Simulation summary

A surface Hf atom (bonded to 6 O, and to Cl of the adsorbate; 3.1 Å below the adsorbate-free surface's top heavy atom) beside the adsorbed product of the step O-H* + HfCl4 → O-HfCl3* + HCl on amorphous HfO2 with 6.7 OH per nm² (coverage 0.84 per nm²) was studied in PBEsol ΔSCF on r2SCAN+rVV10 geometries (remark: its lab check passed, but had no case like this; one small patch, and a learned potential made the glass; the product may have lower forms; less sure for a transition metal in a compound), where its ΔBE(Hf 4f7/2) vs. the substrate peak equals 0.48 eV.